Computed values

Zn at the Σ5 (310)[001] symmetric tilt grain boundary in fcc Cu, substituting on the most compressed Cu site, one solute atom per 0.81 nm²
functional: r²SCAN
remark: this method missed its lab check
segregation energy from a substitutional site in bulk Cu (negative if bound): -0.08 eV

interfacial Bi in the Cu(111)/Ti-TiN(111) coincidence interface (Ti-terminated TiN), lowest-energy interstitial site, 1 solute per 0.66 nm², 4:3 surface-cell coincidence, twist 30°, TiN strain -2.4% and -2.4%
functional: r²SCAN
remark: not checked against measurements; an idealized interface, with no sites tried inside the TiN
segregation energy from a substitutional site in bulk Cu (negative if bound): 0.92 eV